According to DFT-r2SCAN, tungsten trioxide (WO₃) (P2/c, monoclinic) has a compression modulus of 69 GPa. Experimentally, WO3 (P21/c) has a bulk modulus of 27 GPa. At the r²SCAN+rVV10 level, In₃BiS₆ (C2/m, monoclinic) shows a compression modulus of 35 GPa.